{"formula": "monoclinic InGa3As2Sb2", "sg": "Cm", "xc": "GAM", "remark": "doubtful: the k-points may have missed a band edge, or a crossing of bands", "calculated gap between the highest occupied and lowest unoccupied levels [eV]": 0.081}
{"formula": "tetragonal USbSe(100) surface", "sg": "P4/nmm", "case": "film 4.1 angstroms in thickness", "xc": "PBEsol", "magnetization M [μ_B/atom]": 0.98}
{"formula": "orthorhombic FeBiO4", "sg": "Cmmm", "xc": "HSE06", "N(E) within ~0.4 eV of EF [states/eV per atom]": 0.011, "largest local magnetic moment (spin contribution) [μB]": 4.206}
{"formula": "orthorhombic HgZn4S4Se(100) surface", "sg": "Imm2", "case": "film 3.9 angstroms in thickness", "xc": "PET-OMAD-S (machine-learned potential)", "surface energy [J m-2]": 0.34}
{"formula": "Y3NiAl3Ge2", "sg": "P-62m", "case": "(10-10) surface, 17.9 Å film", "xc": "PBEsol", "calculated VBM–CBM gap [eV]": 0.00}
{"formula": "Pb2O3", "sg": "R-3", "case": "Sb substituting for Pb (6-fold site), 1 in 16", "xc": "r²SCAN-L", "remark": "doubtful: it includes the strain energy of another functional's geometry", "energy of substitution [eV]": -1.29}
{"formula": "rhombohedral TaNb5C3", "sg": "R3", "case": "Ti atom occupying a Ta lattice site, 1/4 substitution", "xc": "PBEsol", "N(E) within ~0.4 eV of EF [states/eV per atom]": 0.516}
{"formula": "C40 CrSi2", "case": "Cu atom occupying a Si lattice site, 1/18 substitution", "xc": "rev-vdW-DF2", "remark": "doubtful: it includes the strain energy of another functional's geometry", "energy of substitution [eV]": 0.88}
{"formula": "MgS2C2O6F6", "sg": "R-3", "xc": "rVV10", "lowest optical phonon frequency at Γ (imaginary shown as negative) [cm⁻¹]": 50.51}
{"formula": "tetragonal Co2PtNi", "sg": "P4/mmm", "case": "neutral interstitial C atom, pure-element reservoirs, 32-atom supercell", "xc": "PBEsol", "defect formation energy [eV]": 0.55}
{"formula": "trigonal Co7Ge3Si", "sg": "P3m1", "xc": "PBEsol", "N(E) within ~0.4 eV of EF [states/eV per atom]": 1.175, "spin polarization P close to the Fermi level [%]": -22.79, "largest local magnetic moment (spin contribution) [μB]": 0.955}
{"formula": "trigonal SrCaZn2Sn2(11-20) surface", "sg": "P3m1", "case": "film 4.7 angstroms in thickness", "xc": "HSE06", "ionisation energy [eV]": 3.19}
{"formula": "tetragonal Sc4ZrAg5(110) surface", "sg": "P4/mmm", "case": "film 7.1 angstroms in thickness", "xc": "r²SCAN+D3(BJ)-ATM", "N(E) within ~0.2 eV of EF [states/eV per atom]": 1.126}
{"formula": "Ag2Sn", "sg": "C2/m", "case": "As substituting for Sn, 1 in 12", "xc": "PBEsol", "energy of substitution [eV]": 0.31}
{"formula": "rhombohedral Rh2Ni3(0001) surface", "sg": "R-3m", "case": "film 10.3 angstroms in thickness", "xc": "HSE06", "remark": "doubtful: it includes the strain energy of another functional's geometry", "surface energy [J m-2]": 1.48}
{"formula": "cubic MoO2(110) surface", "sg": "Fm-3m", "case": "film 8.7 angstroms in thickness", "xc": "LDA", "largest local magnetic moment (spin contribution) [μB]": 1.504}